First-principles data

With r2SCAN, we obtain for K3Ba2P (R-3m) a shear modulus of 3 GPa and a Young's modulus of 7 GPa. Calculations on Li2PtO3 (Fddd) with r2SCAN yield a density of 7.65 g/cm³, an energy above competing phases of -78 meV/atom and a cohesive energy of 4.39 eV/atom. With r2SCAN+rVV10, we obtain for Pb2Te3 (C2/c) a net magnetic moment of 0.0 μB/atom. Calculations on the (01-12) surface of MgZr2N3 (P-3m1) with r2SCAN yield a work function of 2.3 eV.